Q: What does SCAN+rVV10 give for Hf4InN3 (space group P63/mmc)?
A: The DOS within ~0.4 eV of EF is 0.230 states/eV per atom.

Q: What does GGA-PBEsol give for a neutral Te interstitial in RaMnTeO6 (space group P312) (27-atom cell, from the pure elements)?
A: The energy of formation is 4.30 eV.

Task: estimate the LDA result for an ordered Cd0.5Zn0.5S(010) slab (space group Pmc21) (20.6 Å film) (remark: doubtful: it includes the strain energy of another functional's geometry).
Answer: specific surface energy 0.53 J/m²

Q: What does GGA-PBEsol give for TiMoC2 (space group R3m)?
A: The DOS within ~0.4 eV of EF is 0.101 states/eV per atom.

Task: estimate the GGA-PBEsol result for GdCoC (space group P42/mmc).
Answer: DOS within ~0.4 eV of EF 0.747 states/eV per atom, spin polarisation in the vicinity of the Fermi level 18.05 % and maximum spin magnetic moment on a single atom 6.909 μB

Task: estimate the r²SCAN result for the point defect Zn_In (6-fold site) in In3S4 (space group I41/amd) (1 in 12).
Answer: DOS within ~0.4 eV of EF 0.277 states/eV per atom

Q: What does PET-OMAD-S (machine-learned potential) give for Y4Zn3Sn (space group R-3m)?
A: The Hill-averaged shear modulus GH is 28.64 GPa, the polycrystalline Young's modulus (Hill) is 74.40 GPa, the elastic stiffness constant C11 is 113.1 GPa, the elastic stiffness constant C12 is 43.86 GPa, the elastic stiffness constant C13 is 31.23 GPa and the elastic stiffness constant C33 is 116.6 GPa.

Task: estimate the HSE06 result for a CuIrS2(11-20) slab (space group R-3m) (3.6 Å film).
Answer: calculated VBM–CBM gap 0.00 eV

Task: estimate the WC result for the point defect Sc_Au⁰ in ScAu4Zn3 (space group P4/mmm) (32-atom cell).
Answer: DOS within ~0.4 eV of EF 0.396 states/eV per atom

Q: What does mBEEF give for Ta2Nb4As3P3 (space group Cm)?
A: The DOS within ~0.4 eV of EF is 0.240 states/eV per atom.

Q: What does HSE06 give for a MnAu2Ga(110) slab (space group Fm-3m) (4.5 Å film) (remark: doubtful)?
A: The spin polarisation in the vicinity of the Fermi level is -17.11 %.

Task: estimate the LDA result for Sc5SbTe4 (space group I4/m).
Answer: DOS within ~0.2 eV of EF 0.700 states/eV per atom